DFT results

At the r2SCAN+rVV10 level, trigonal Pt2VSe5Te in P3m1 (remark: without LO-TO splitting) shows a maximum zone-center phonon frequency (no LO-TO splitting) of 244 cm⁻¹.
According to rSCAN, hexagonal Zn12ScHfY2 in P-6m2 (remark: doubtful: it includes the strain energy of another functional's geometry) has a ΔHf of -0.30 eV per atom.